{"compound": "Sc4AsTe2Se", "space_group": "P2/m", "method": "r2SCAN", "formation energy [eV per atom]": -1.54}
{"compound": "Ni2Pd3Pt3", "space_group": "Pmmm", "method": "r2SCAN", "formation energy [eV per atom]": -0.04}
{"compound": "Sr2H3F", "space_group": "Pmc21, no. 26", "method": "r2SCAN", "formation energy [eV per atom]": -1.53}
{"compound": "GaAg2BaGe", "space_group": "P4/nmm, no. 129", "method": "r2SCAN", "formation energy [eV per atom]": -0.31}